Calculated properties

lead bromochloride (space group Pnma) | optB86b-vdW | net magnetic moment μ 0.00 μ_B/atom
C4Hf5N (space group Immm) | r²SCAN | net magnetic moment μ 0.00 μ_B/atom
MoSb14O24 (space group P1), (-111) surface | r²SCAN | surface energy 0.14 J/m^2
AlCr3Nb2 (space group R-3m) | Meep, on r²SCAN | image contrast of the mask's dense lines 92.1 % | mask's best-focus shift between two pitches 13.7 nm
Cu4S4Tl5 (space group I4/m) | r²SCAN | ρ 8.22 g/cm3 | decomposition energy ΔE_d (compound minus competing phases) 56 meV atom⁻¹ | energy of cohesion 3.20 eV per atom | DOS(E_F) 0.15 per eV per atom
AlInS2Se (space group Cmc21) | r²SCAN+rVV10 | ρ 4.05 g/cm3 | decomposition energy ΔE_d (compound minus competing phases) 29 meV atom⁻¹ | energy of cohesion 4.00 eV per atom
Cu3In3Se8Si (space group P-4) | Boltzmann equation in r²SCAN | ratio of largest to smallest principal lattice thermal conductivity at 300 K from the phonon Boltzmann equation at the r²SCAN level 1.05 | lowest principal lattice thermal conductivity at 300 K from the phonon Boltzmann equation with r2SCAN force constants 4.09 W/(m K) | mean fractional phonon linewidth ⟨Γ/ω⟩ at T = 300 K from r²SCAN 2.6 % | directionally averaged lattice thermal conductivity κ_L at 300 K from the r2SCAN phonon BTE 4.16 W/(m K)
ordered Mg0.25Zn0.75S (space group P-43m) | r²SCAN+rVV10 | highest principal lattice thermal conductivity (LTC) at 300 K from an r2SCAN phonon BTE calculation 20.81 W/(m K)